LiScP$_2$O$_7$ (lithium scandium pyrophosphate) in C2 was studied in r2SCAN, where its ν of the strongest IR band within 770–1250 cm⁻¹ equals 1073 cm⁻¹, its relative contribution of the most intense infrared peak in the range 770–1250 cm⁻¹ to the total intensity of the whole spectrum equals 21 %, its IR intensity of the strongest mode between 770 and 1250 cm⁻¹ equals 2109 km/mol per formula unit and its summed intensity of all IR-active modes within 770–1250 cm⁻¹ per unit volume equals 49.84 km/mol per Å³.
Al1 B2 O6 Sc1 in R$\bar{3}$ was studied in r2SCAN, where its ν of the strongest IR band within 770–1250 cm⁻¹ equals 1243 cm⁻¹, its relative contribution of the most intense infrared peak in the range 770–1250 cm⁻¹ to the total intensity of the whole spectrum equals 49 %, its IR intensity of the strongest mode between 770 and 1250 cm⁻¹ equals 4898 km/mol per formula unit and its summed intensity of all IR-active modes within 770–1250 cm⁻¹ per unit volume equals 54.96 km/mol per Å³.
Within r2SCAN, B2 Li2 O10 Si3 in I$\bar{4}$2d is found to have a ν of the strongest IR band within 770–1250 cm⁻¹ of 944 cm⁻¹, a relative contribution of the most intense infrared peak in the range 770–1250 cm⁻¹ to the total intensity of the whole spectrum of 23 %, an IR intensity of the strongest mode between 770 and 1250 cm⁻¹ of 3219 km/mol per formula unit and a summed intensity of all IR-active modes within 770–1250 cm⁻¹ per unit volume of 63.45 km/mol per Å³.